Simulation summary

At the r2SCAN with HSE06 band edges level, a bismuth-on-gallium antisite defect in Bi1 Ga1 O6 Te1 (P312) (remark: further charges may be stable) shows a trap level E_t − E_v (0/2+) of 1.21 eV and a trap depth E_c − E_t (0/2+) of 2.38 eV.
At the r²SCAN level, a (10-10) slab of Ba6 Cu1 Pd1 (P-31c) (Ba4Cu-terminated, with Ba4Pd2 beneath) shows a surface energy of 0.36 J/m2.
According to r²SCAN, a (100) slab of Cu3 Ti2 (P4/nmm) (Cu3 Ti2-terminated, with Cu3 Ti2 beneath) has a work function φ of 3.87 eV.
At the HSE06 level, a (201) slab of stibnite (diantimony trisulfide) (terminated by half a plane of S, with S (out of SbS), Sb (out of SbS), Sb and S beneath, from the bulk band edges) shows an electron affinity (EA) of 4.27 eV.
According to r2SCAN with HSE06 band edges, H4 Mg1 Ni1 Sr1 (P2_13) has a p-type pinning energy E_pin(p) − E_VBM of 0.41 eV and a depth of the n-type pinning level below E_C of 0.53 eV.
At the r²SCAN level, the (100) surface of RbAu (Pm-3m) (ending in half a plane of Au over Rb) shows an isotropic surface stress f (tensile positive) of -0.4 N/m.
At the r²SCAN level, Ta and W on each other's sites in TaW7 (P4/mmm) (charge: 0) shows a close anti-site pair energy of 0.03 eV.
At the HSE06 level, carbon substituting for oxygen adjacent to calcium substituting for hafnium in monoclinic hafnium(IV) oxide shows a metastable trap level E_t − E_v (2+/3+) of 1.86 eV, a metastable trap depth E_c − E_t (2+/3+) of 3.83 eV, a metastable trap level E_t − E_v (2−/−) of 3.77 eV, a metastable trap depth E_c − E_t (2−/−) of 1.92 eV, a metastable trap level E_t − E_v (3−/2−) of 3.73 eV and a metastable trap depth E_c − E_t (3−/2−) of 1.95 eV.
At the HSE06 level, a (110) slab of O5 Si1 W1 (C2/c) (Si-terminated, with 2 O beneath, from the bulk band edges) shows a valence band maximum below the vacuum level of 9.25 eV.
According to HSE06, a (001) slab of Cu2 Ge1 Mg1 Te4 (I-42m) (terminated by half a plane of Cu, with 2 Te beneath, from the bulk band edges) has a valence band maximum below the vacuum level of 5.03 eV.
According to r²SCAN, a (120) slab of Pt1 S1 Sn1 (Pca2_1) (Pt-terminated, with Sn2S2 beneath, from the bulk band edges) has a valence band maximum below the vacuum level of 5.40 eV.
According to r²SCAN, the (110) surface of C49 TiSi2 (Cmcm) (ending in Ti over Si) has an isotropic surface stress f (tensile positive) of 1.3 N/m.